1. Cl$_{3}$CsGa (space group P$\bar{1}$, #2): r2SCAN+rVV10 normalized first moment of the occupied Cl 3p projected density of states about the VBM -2.06 eV
2. C$_{7}$H$_{16}$N$_{2}$O$_{4}$ (space group P2$_{1}$, #4): r2SCAN+rVV10 average volume of carbon atoms by Bader partitioning 7.5 Å3, average volume of hydrogen atoms by Bader partitioning 5.0 Å3, average volume of oxygen atoms by Bader partitioning 16.4 Å3, average volume of nitrogen atoms by Bader partitioning 12.7 Å3
3. Au$_{2}$BaLaSb$_{2}$ (space group P6$_{3}$/mmc, #194): r2SCAN+rVV10 volume per atom 28.7 A^3/atom
4. BaMn$_{2}$O$_{9}$P$_{2}$ (space group C2, #5): r2SCAN+U incompressibility 66 GPa
5. Ac2SnCl2 (space group P-3m1): r2SCAN+rVV10 electron DOS mass m$_{de}$ 1.0 m_e, conduction band effective density of states N$_{c}$ at 300 K 2.5e+19 per cm³, CB1–CB2 separation 1.63 eV, effective hole mass 1.1 m_e, m$_{dh}$* 3.8 m_e, 300 K effective density of valence-band states N$_{V}$ 1.9e+20 per cm³
6. OSe$_{2}$Sr$_{3}$ (space group C2/c, #15): r2SCAN+rVV10 shifted to the HSE06 gap photon energy hν at the 1 per micron onset of direct absorption 3.63 eV, calculated absorption edge offset above E$_{g}$ 0.06 eV, photon energy hν at the 10 per micron onset of direct absorption 4.21 eV, linear absorption coefficient (direct transitions, 589 nm) 0.00 per μm, ideal solar cell efficiency for a 0.5 μm thick absorber with direct absorption only 0.8 %
7. InNiSn$_{3}$ (space group C2/m, #12): r2SCAN electric field gradient V$_{zz}$ at Ni 0.40 ×10²¹ V/m², electric field gradient asymmetry η at the nickel nucleus 0.79, Ni quadrupolar coupling magnitude 1.57 MHz, highest nuclear quadrupole resonance frequency of nickel 0.861 MHz, electric field gradient V$_{zz}$ at In 11.7 ×10²¹ V/m², electric field gradient asymmetry η at the indium nucleus 0.84
8. SmTaO4 (space group P2/c): r2SCAN electron DOS mass m$_{de}$ 2.6 m_e, conduction band effective density of states N$_{c}$ at 300 K 1.1e+20 per cm³, CB1–CB2 separation 0.17 eV, effective hole mass 2.1 m_e, m$_{dh}$* 2.2 m_e, 300 K effective density of valence-band states N$_{V}$ 8.2e+19 per cm³
9. Ni8GaSi2 (space group C2/m): r2SCAN Ni 3d PDOS at E$_{F}$ (states/eV/Ni atom) 0.68, Ga 4s PDOS at E$_{F}$ (states/eV/Ga atom) 0.071, Ga 4p PDOS at E$_{F}$ (states/eV/Ga atom) 0.23, Si 3p PDOS at E$_{F}$ (states/eV/Si atom) 0.27
10. SiZn$_{8}$ (space group I4/mmm, #139): r2SCAN formation enthalpy 0.11 eV atom⁻¹
11. TiV$_{8}$ (space group I4/mmm, #139): r2SCAN titanium 3d occupation number per atom 3.0, DOS-weighted average of E − E$_{F}$ over occupied Ti 3d states -1.52 eV, vanadium 3d occupation number per atom 4.0, DOS-weighted average of E − E$_{F}$ over occupied V 3d states -1.52 eV
12. Y3Ru2Sn3 (space group C2/m): r2SCAN imaginary dielectric function ε$_{2}$ (interband only) at 3 eV 15, imaginary dielectric function ε$_{2}$ (interband only) at 5 eV 7.5
13. AlBa$_{2}$Sn$_{2}$ (space group C2/m, #12): r2SCAN g(E$_{F}$) 0.45 per eV per atom
14. Al$_{2}$Br$_{8}$Zn (space group C2/m, #12): r2SCAN+rVV10 formation enthalpy -1.16 eV atom⁻¹
15. F$_{7}$IXe (space group I4/m, #87): r2SCAN+rVV10 xenon 5p occupation number per atom 4.6, normalized first moment of the occupied Xe 5p projected density of states about the VBM -1.95 eV, iodine 5p occupation number per atom 1.8, normalized first moment of the occupied I 5p projected density of states about the VBM -5.67 eV, fluorine 2p occupation number per atom 5.4, normalized first moment of the occupied F 2p projected density of states about the VBM -2.78 eV
16. CaNiO$_{8}$Pt$_{3}$ (space group R$\bar{3}$m, #166): r2SCAN+U shear modulus μ 47.0 GPa, elastic modulus 119 GPa, Poisson ratio (ν) 0.27, ρ 7.54 g/cm^3, bulk modulus 70.9 GPa, Ranganathan–Ostoja-Starzewski anisotropy index 2.3
17. Ca$_{3}$Pd$_{2}$Zn$_{4}$ (space group C2/m, #12): r2SCAN intraband plasma frequency 4.52 eV, v$_{F}$,rms 5.30 ×10⁵ m/s, ρ·λ 14.4 ×10⁻¹⁶ Ω m², min. plasma freq. 4.07 eV, maximum plasma energy ħω_p 5.08 eV, best-axis ρλ 11.3 ×10⁻¹⁶ Ω m²
18. L1₀-ordered AgAu: r2SCAN incompressibility 128 GPa
19. BCuPt$_{2}$ (space group Cmcm, #63): r2SCAN imaginary dielectric function ε$_{2}$ (interband only) at 3 eV 14, imaginary dielectric function ε$_{2}$ (interband only) at 5 eV 7.2
20. As$_{6}$NiP$_{2}$Ru$_{3}$ (space group P2/m, #10): r2SCAN volume per atom 16.1 A^3/atom
21. Pt4InB (space group C2/c): r2SCAN ε′(633 nm) -4.1, imaginary dielectric function ε$_{2}$(633 nm) 15
22. PdPtSb$_{2}$ (space group P$\bar{3}$m1, #164): r2SCAN reflectivity at 450 nm 54 %, reflectivity at 550 nm 67 %, reflectivity at 633 nm 69 %, reflectivity at 650 nm 69 %
23. In$_{3}$Pd$_{12}$Sn (space group P4/mmm, #123): r2SCAN abs. cross section per particle volume (small sphere in water, 400–700 nm) 16 μm²/μm³, abs. cross section per particle volume (small sphere in water, 700–1350 nm) 3.9 μm²/μm³
24. Ba$_{2}$Bi$_{2}$SY$_{2}$ (space group I4/mmm, #139): r2SCAN+rVV10 volume per atom 34.4 A^3/atom
25. NPdV$_{2}$ (space group Pmmn, #59): r2SCAN volume per atom 11.6 A^3/atom
26. CuGaSe$_{2}$ (space group P3m1, #156): r2SCAN average volume of copper atoms by Bader partitioning 14.9 Å3, average volume of gallium atoms by Bader partitioning 15.8 Å3, average volume of selenium atoms by Bader partitioning 28.9 Å3
27. CaNi$_{5}$Zn$_{7}$ (space group Imm2, #44): r2SCAN g(E$_{F}$) 0.38 per eV per atom
28. CuGa$_{3}$Mg$_{2}$ (space group Pmm2, #25): r2SCAN formation enthalpy -0.13 eV atom⁻¹
29. GeLa$_{8}$Sb$_{5}$ (space group I$\bar{4}$, #82): r2SCAN+rVV10 calculated band gap E$_{g}$ 0.00 eV
30. AgAuCl$_{6}$K$_{2}$ (space group C2/m, #12): r2SCAN+rVV10 hole effective mass at 14° from the normal to the ab plane 0.46 m_e, effective hole mass parallel to b 0.64 m_e, hole band mass in a direction inclined at 14° to [100] 2.0 m_e
31. B$_{2}$Fe$_{5}$SiTa$_{2}$ (space group P4/mbm, #127): r2SCAN average volume of tantalum atoms by Bader partitioning 12.1 Å3, average volume of iron atoms by Bader partitioning 10.7 Å3, average volume of silicon atoms by Bader partitioning 11.7 Å3, average volume of boron atoms by Bader partitioning 7.8 Å3
32. AuPTe$_{2}$Y$_{4}$ (space group P2/m, #10): r2SCAN+rVV10 Y 4d PDOS at E$_{F}$ (states/eV/Y atom) 0.89, Au 5d PDOS at E$_{F}$ (states/eV/Au atom) 0.056, P 3p PDOS at E$_{F}$ (states/eV/P atom) 0.080, Te 5s PDOS at E$_{F}$ (states/eV/Te atom) 0.008, Te 5p PDOS at E$_{F}$ (states/eV/Te atom) 0.11